We ran ωB97X-D3(BJ) on the silylation channel of the gas-phase NbI5 + SiH4 reaction leading to Nb(SiH3)I4 + HI and found that its length of the reacting Nb–I bond in the first reactant is 2.60 Å, its Mayer bond order (MBO) of the reactive Nb–I bond in the first reactant is 1.27, its Hirshfeld charge q_Nb in reactant 1 is 0.46 e, its length of the hydrogen–silicon bond that reacts in the second reactant is 1.48 Å and its H-Si Mayer BO (reacting bond, reactant 2) is 0.96.

We ran ωB97X-D3(BJ) on the prereaction complex for the ligand exchange NbI5(g) + SiH3N(CH3)2(g) → Nb(N(CH3)2)I4(g) + SiH3I(g) (calculated as a singlet) and found that its Nb–I distance (bond broken in the reaction) is 2.68 Å, its Mayer bond order (MBO) of the Nb–I bond cleaved during the reaction is 1.20, its Si–N distance (bond broken in the reaction) is 1.80 Å, its Mayer bond order (MBO) of the Si–N bond cleaved during the reaction is 0.86, its Nb–N separation for the bond created by the reaction is 2.54 Å and its MBO(Nb–N) for the bond formed during the reaction is 0.30.

When a ligand-exchange intermediate for NbI5(g) + AlCl3(g) → NbClI4(g) + AlCl2I(g) (singlet, both breaking and forming bonds present) is calculated with ωB97X-D3(BJ), the Nb–I distance (bond broken in the reaction) is 2.91 Å, the Mayer bond order (MBO) of the Nb–I bond cleaved during the reaction is 0.70, the Al–Cl distance (bond broken in the reaction) is 2.21 Å, the Mayer bond order (MBO) of the Al–Cl bond cleaved during the reaction is 0.76, the Nb–Cl separation for the bond created by the reaction is 2.65 Å and the MBO(Nb–Cl) for the bond formed during the reaction is 0.54.

We ran ωB97X-D3(BJ) on the metathesis reaction NbF5 + AlI3 → NbF4I + AlFI2 in the gas phase and found that its r(Nb–I) for the bond formed in the first product is 2.59 Å, its Mayer bond index for the Nb-I bond formed in the first product is 1.23, its Hirshfeld partial charge on the Nb atom of the first product is 0.98 e, its length of the new aluminum–fluorine bond in the second reaction product is 1.64 Å, its Mayer bond order of the new Al-F bond in the second product is 1.14 and its Al Hirshfeld charge (product 2) is 0.50 e.

We ran ωB97X-D3(BJ) on gaseous NbI3⁻ (quartet, anion of: niobium triiodide) and found that its central atom–ligand distance d(Nb–I) is 2.704 Å, its I-Nb-I bond angle (min.) is 118 degrees and its widest I–Nb–I angle is 119 degrees.

We ran ωB97X-D3(BJ) on gaseous NbI4⁻ (triplet, anion of: niobium tetraiodide) and found that its central atom–ligand distance d(Nb–I) is 2.671 Å, its I-Nb-I bond angle (min.) is 109 degrees and its widest I–Nb–I angle is 110 degrees.